First-principles data

PtGeSe (Pca21), at 300 K | r²SCAN | a-axis lattice thermal conductivity of a single 100 nm grain 7.4 W/m·K | lattice thermal conductivity along the b axis within a single 100 nm grain 5.7 W/m·K | intragranular κ_lat along the c axis (grain size 100 nm) 8.0 W/m·K
GaRhO3 (R-3), at 600 K | r²SCAN | ω at 50% κph accumulation (100 nm grains) 105 cm⁻¹ | ω at 90% κph accumulation (100 nm grains) 237 cm⁻¹